DFT results

HSEsol gives Sn₂ZrGeO₈ in Pmm2 a computed smallest direct gap of 2.050 eV.

PBE+D3(BJ) gives SnSSe in R3m (on the lattice of MoSSe) a mean distance to the nearest neighbour of 2.649 Å and a mean distance from the Sn site to its 6 nearest neighbours of 2.696 Å.